DFT results

Calculations on an O atom (bonded to 1 In and 3 Zn; 3.58 Å from the defect) at an O vacancy holding one H (charge -1; as H on metal; the missing O was bonded to 1 In, 1 Ga and 2 Zn; nearest metals Ga at 1.5 Å, Zn at 1.9 Å, In at 2.0 Å, Zn at 2.7 Å and Zn at 2.8 Å) in a-InGaZnO (In:Ga:Zn = 5:1:6) with HSE06 on r2SCAN geometries (remark: such values missed their lab check; a learned potential made the glass; it may ionize in a larger cell; metals trap two of the electrons, and in HSE06 such forms are almost never as stable as charge +1) yield a quadrupole coupling C_Q of ¹⁷O of -4.87 MHz.

Calculations on Zr on Hf's site next to a vacancy of O in monoclinic HfO2 (P21/c) (charge +1, spin 1/2, on the O site with 3 Hf at a mean 2.08 Å, about C1 symmetry, nucleus: Hf with 7 O at 2.05 to 2.25 Å, 3.4 Å from the atom with the most spin) with PBEsol on HSE06 geometries (remark: the isotropic part lacks core polarization) yield an isotropic ¹⁷⁷Hf hyperfine coupling a of 15.3 MHz and an axial ¹⁷⁷Hf hyperfine coupling b (A∥ = a + 2b) of 0.40 MHz.

With r2SCAN molecular dynamics, we obtain for one impact of a neutral 5 eV Cl atom on Si(100)-(2×1):Cl with one Cl per dimer Si atom (incident along the surface normal, on a trajectory passing 1.91 Å from the Si atom 1.2 Å below the top and 0.14 Å from the Si atom 2.5 Å below the top, substrate at 0 K, depth measured down from the topmost host atom, negative above it) (remark: one trajectory, not a mean) a depth of the projectile (at 75.3 fs) of -0.79 Å, a depth of the projectile (at 87.1 fs) of -0.16 Å, a depth of the projectile (at 101.7 fs) of 0.44 Å, a depth of the projectile (at 104.7 fs) of 0.52 Å, a depth of the projectile (at 182.7 fs) of 1.23 Å and a depth of the projectile (at 224.7 fs) of 1.48 Å.

With HISS, we obtain for Cl on Se's site in 2H-WSe2 (P63/mmc) (net spin 0 μB at charge +1 and 1 μB at charge 0) (remark: such values missed their lab check) a vertical emission energy if radiative (electron capture at charge +1) of 0.19 eV, a vertical photoionization energy (electron release from charge 0) of 0.85 eV, a vertical emission energy if radiative (hole capture at charge 0) of 0.69 eV and a vertical photoionization energy (hole release from charge +1) of 1.35 eV.

With PBEsol on r2SCAN+rVV10 geometries, we obtain for a substrate-free ZrO<sub>2</sub> film 6 cation layers thick, cut parallel to the (101) plane of the tetragonal P42/nmc crystal (indexed on a 3.6 × 3.6 × 5.2 Å cell, with 2 H2O taken up on each face, doped with 2 N for O and 1 O vacancy per 45 Å² cell, dopants in the second cation layer) (remark: not checked against measurements; includes a lasting rearrangement of the host) a solution energy (taking up NH3 and giving off H2O) of 2.236 eV per N.

With r2SCAN on r2SCAN+rVV10 geometries, we obtain for a C atom (in CH3; bonded to 3 H, and to Ir of the surface) of the adsorbed product of the step OMe* → O* + CH3* (earlier: OMe is adsorbed alone) on bare Ir(111) (coverage 0.98 per nm²) (remark: the product may have lower forms) a Bader charge of C (ground state) of -0.21 e, a Bader charge of C (with the core hole, counting its charge) of -1.10 e and an adsorbate's gain of Bader electrons with the core hole (which overstates the charge transfer) of 0.70.

Calculations on the band of the rock of CH3 bonded to C (the 2nd highest in wavenumber of 5 such; 2 modes per cell) at the reacting site after the step O-HfCl3* + tBuOH → O-HfCl2(OtBu)* + HCl (earlier: HfCl4 binds at O-H and loses Cl as HCl) on α-cristobalite SiO2(101) with 4.9 single silanols per nm² (1.6 nm² cell) with DFT-PBEsol (remark: such values missed their lab check in r2SCAN+rVV10; the product may have lower forms) yield a harmonic wavenumber (intensity-weighted mean) of 1001 cm-1.

Calculations on one impact of a neutral 5 eV Cl atom on bare Ru(0001) (incident along the normal, aimed at a point 0.1 Å from the highest Ru atom, on a line that passes 0.10 Å from Ru at the top and 1.48 Å from Ru 2.0 Å below the top, slab at 0 K, at the moment of the greatest force on the projectile) with r2SCAN molecular dynamics (remark: one trajectory, not a mean) yield a force on the projectile of 31.8 eV/Å, a distance from the projectile to the nearest Ru atom of 1.66 Å, a depth of the projectile (below the host's highest atom, negative above it) of -1.62 Å and a kinetic energy of the projectile of 0.20 eV.

Calculations on Rh<sub>i</sub> in α-Al<sub>2</sub>O<sub>3</sub> (#167) (most stable geometry for each charge state) with DD-r2SCAN (remark: not checked against measurements) yield a relaxation volume (charge +2, Fermi level at the valence band top) of 16.2 Å³ and a relaxation volume (charge +2, Fermi level at the conduction band bottom) of 32.3 Å³.

With DFT-HSE06, we obtain for N<sub>C</sub>–O<sub>C</sub> in cubic diamond (C) (charge 0, spin 1/2, about Cs symmetry, nucleus: N with 3 C at 1.44 to 1.46 Å, part of the defect, 2.98 Å from the atom with the most spin) a net p spin on the atom (in its PAW sphere) of 0.003 electrons.

With PBEsol on HSE06 geometries, we obtain for S<sub>P</sub>–V<sub>In</sub> in InP (charge 0, spin 1, about Cs symmetry, nucleus: In with 4 P at 2.54 to 2.57 Å, 2.56 Å from the atom with the most spin, mean of 2 alike) (remark: the ground state is unsure; the isotropic part lacks core polarization) an isotropic ¹¹⁵In hyperfine coupling a of -38.8 MHz and an axial ¹¹⁵In hyperfine coupling b (A∥ = a + 2b) of -0.96 MHz.

Calculations on substitutional hafnium on an nickel site in a-Ni<sub>50</sub>Zr<sub>50</sub> (average over sites) with RPBE on r2SCAN geometries (remark: not checked against measurements; a learned potential made the glass; only 2 sites gave a value) yield a substitution energy (against bulk Hf and bulk Ni) of 1.84 eV.

Calculations on an isolated W adatom on a pseudomorphic Ru monolayer on Mo(110) with RPBE (remark: the same calculation in r2SCAN+rVV10 missed its lab check on metal adatoms; probably depends on the cell's size; the added element's arrangement is assumed) yield an adsorption energy from the free atom (negative if bound) of -6.371 eV.

With ωB97M-V/SMD//B3LYP-D4, we obtain for the aqueous cleavage of the Si-O bond of Si(C2H5)(CH3)2-OSiH3 (a cluster model of a silylated oxide or low-k film) by acid hydrolysis with H3O⁺ (3 further explicit waters, etchant at 1 mol/L, direct path with no adduct) (remark: this method missed its lab check; probably too high, as the hydronium must stay beside the bond) a Gibbs energy of the reactant complex relative to the separated reactants (25 °C) of 35.2 kJ/mol, a Gibbs energy of the transition state relative to the separated reactants (Si-O forms, Si-O breaks and 2 H transfers, 25 °C) of 97.6 kJ/mol and a Gibbs energy of the product complex relative to the separated reactants (25 °C) of 52.1 kJ/mol.

Calculations on the intermediate in the aqueous cleavage of the Si-C bond of Si(OH)2F-CH2SiH3 (a cluster model of SiC or SiCO) by OH⁻ with N(CH3)4⁺ (3 further explicit waters, etchant at 1 mol/L, its parts already together, associative path; at this point: adduct) with B3LYP-D4/C-PCM yield a Si-C distance (bond to the leaving group) of 1.886 Å.

With r2SCAN+rVV10, we obtain for a free-standing (100) film of 6 cation layers cut from body-centred tetragonal (P42/mnm) AlN (indexed on a 5.3 × 5.3 × 3.1 Å cell, 2×1 cell, with 2 H2O taken up on each face per 33 Å² cell) (remark: not checked against measurements) a mean bond length in cation layer 1 (counted from the surface, mean of both faces) of 1.857 Å, a mean bond length in cation layer 2 (counted from the surface, mean of both faces) of 1.884 Å and a mean bond length in cation layer 3 (counted from the surface, mean of both faces) of 1.883 Å.